Computed values

At the r2SCAN+SOC level, LiSr2BiS4 (Imma) shows a valence spin splitting of 0.00 meV, a valence spin splitting coefficient α of 0.00 eV Å, a conduction spin splitting of 0.00 meV and a conduction spin splitting coefficient α of 0.00 eV Å.
According to r2SCAN+SOC, rhenium(III) bromide (R-3m) has a valence spin splitting of 0.00 meV, a valence spin splitting coefficient α of 0.00 eV Å, a conduction spin splitting of 0.00 meV and a conduction spin splitting coefficient α of 0.00 eV Å.
At the r2SCAN+SOC level, SrZnHf2N4 (Cmcm) shows a valence spin splitting of 0.00 meV, a valence spin splitting coefficient α of 0.00 eV Å, a conduction spin splitting of 0.00 meV and a conduction spin splitting coefficient α of 0.00 eV Å.
At the r2SCAN+SOC level, VO(AsO4) (Cc) shows a valence spin splitting of 0.00 meV and a conduction spin splitting of 0.00 meV.
At the r2SCAN+SOC level, β-uranyl dihydroxide shows a valence spin splitting of 0.00 meV, a valence spin splitting coefficient α of 0.00 eV Å, a conduction spin splitting of 0.00 meV and a conduction spin splitting coefficient α of 0.00 eV Å.
According to r2SCAN+SOC, MgCuP (P4/nmm) has a valence spin splitting of 0.00 meV, a valence spin splitting coefficient α of 0.00 eV Å, a conduction spin splitting of 0.00 meV and a conduction spin splitting coefficient α of 0.00 eV Å.
At the r2SCAN+SOC level, Na2CeN2 (P-3m1) shows a valence spin splitting of 0.00 meV, a valence spin splitting coefficient α of 0.00 eV Å, a conduction spin splitting of 0.00 meV and a conduction spin splitting coefficient α of 0.00 eV Å.
At the r2SCAN+SOC level, LiNbCoAl (F-43m) shows a valence spin splitting of 71 meV and a conduction spin splitting of 0.00 meV.